Calculated properties

| Formula | Symmetry | System | Method | Remark | Isotropic component of the aluminum-27 hyperfine interaction [MHz] | ²⁷Al dipolar hyperfine coupling b (A_∥ = a_iso + 2b) [MHz] |
|---|---|---|---|---|---|---|
| alpha-alumina | - | Y–N defect pair (Y_Al–N_O), charge 0, spin 1/2, about C1 symmetry, nucleus: Al with 5 O at 1.86 to 2.01 Å and 1 N at 1.99 Å, 1.99 Å from the atom with the most spin | PBEsol on HSE06 geometries | the isotropic part lacks core polarization | -13.1 | 1.48 |
| wurtzite aluminum nitride | P6₃mc, no. 186 | vacancy–Y defect pair (V_Al–Y_Al), charge -1, spin 1, about Cs symmetry, nucleus: Al with 4 N at 1.87 to 1.89 Å, 1.88 Å from the atom with the most spin, mean of 2 alike | DD-PBE0 on HSE06 geometries | the isotropic part lacks core polarization | -11.5 | 0.80 |